[harmonic transition-state theory on r2SCAN+rVV10//rev-vdW-DF2] reaction Ni(acac)* → Ni(CH3C(O)CHC(CH2)O)* + H* on Ni(111), acac: acetylacetonate (remark: the same calculation in rev-vdW-DF2 missed its lab check on barriers): log10(k1/s⁻¹), forward step, T = 200 °C = 9.8, log10(k1/s⁻¹), forward step, T = 300 °C = 10.2, log10(k1/s⁻¹), forward step, T = 400 °C = 10.5, log₁₀(k_−1/s⁻¹), reverse step, per site with θ = 1 for each reacting adsorbate, T = 300 °C = 6.7
[DLPNO-CCSD(T)/CBS//B3LYP-D4 plus ωB97M-V/SMD solvation with no outer waters] the aqueous equilibrium [Au(H2O)4]³⁺ + CH2N5⁻ ⇌ [Au(CH3N5)(OH)(H2O)2]²⁺ + H2O, ligand, in any protonation state: 5-aminotetrazolate (remark: the same calculation in ωB97M-V/SMD missed its lab check; the method's mean absolute error on like measurements is 9.5 log units): log₁₀ K_bind (25 °C) = 39.8
[r²SCAN] H_i near the a-HfO2/a-In3GaZn2O8 interface, host a-HfO2, depth from interface 1: 0.2 Å, bonded neighbors: 1 O at q = +1, 1 In and 1 Zn at q = -1 (remark: one site in one model; shallow levels aren't counted): stable charge state across the a-In3GaZn2O8 band gap = 1 e
[a collision-limit estimate on CCSD(T)//PBE0-D3(BJ)] gas-phase reaction MoCp2H2 → MoCpH2 + Cp (remark: not checked against measurements; a ground state's spin is unsure): maximum possible log10 k∞ at 200 °C, k∞ in s⁻¹ = -34.5, maximum possible log10 k∞ at 300 °C, k∞ in s⁻¹ = -24.4, maximum possible log10 k∞ at 400 °C, k∞ in s⁻¹ = -17.4
[LC-ωPBE-D3(BJ)/SMD//B3LYP-D4] the aqueous cleavage of the Si-C bond of SiF3-CH2SiH3 (a cluster model of SiC or SiCO) by acid hydrolysis with H3O⁺, 3 further explicit waters, etchant at 1 mol/L, associative path (remark: this method missed its lab check; in ωB97M-V/SMD it lies below a neighboring minimum, so is no barrier from that side; the vibrations don't confirm a saddle; probably too high, as the hydronium must stay beside the bond): activation free energy from the separated reactants to the first transition state (Si–O bond formation) at 25 °C = 65.3 kJ/mol
[rev-vdW-DF2] rhodium acetylacetonate Rh(acac)3 on rhodium (111) precovered with boron at 23.5 atoms/nm², 1.57 nm² cell, acac: acetylacetonate (remark: the surface itself rearranges; the layer has a lower arrangement that the search missed; the search may have missed a lower arrangement of the layer): Bader charge on the adsorbate (net) = 0.10 e, adsorbate-induced work function change = -1.68 eV, highest adsorbate normal-mode frequency (harmonic approximation) = 3113 cm^-1
[transition-state theory on RPBE//r2SCAN+rVV10] Ge(001)-(2×1) with no spectator adsorbates around the reaction site, reaction Cl* + H* → HCl(g) (recombinative desorption) at the two atoms of one dimer (Ge-Cl and Si-H), surface cell area 2.56 nm² (remark: r2SCAN+rVV10 missed its lab check on barriers; the products lie above the transition state; the saddle may be that of another motion): log k (base 10, s⁻¹), 300 °C = -1.6, log k (base 10, s⁻¹), 400 °C = 0.8, log k (base 10, s⁻¹), 500 °C = 2.6
[LDA on rescaled PBEsol geometries] RuAl (space group Pm-3m), step along [011] on the Al-ended (100) surface, unreconstructed, one layer high, from the vicinal (5 -1 1) surface with terraces 10.5 Å wide, lowest-energy edge termination in PBEsol at midway chemical potentials, whose least coordinated atom is Al with 6 neighbours, stoichiometric (remark: such dipoles came out smaller than the few measured ones): step-induced dipole moment μ per edge repeat (μ > 0 lowers the work function) = -0.705 D